Simulation summary

Q: What does HSE06 give for TiMgCl6 (R-3, No. 148)?
A: The theoretical band gap is 3.21 eV.

Task: estimate the GW (G0W0 from r²SCAN) result for CaGe4O9 (C2) (-1% biaxial strain in the (010) plane).
Answer: theoretical smallest valence-to-conduction band gap at the same k-point 5.856 eV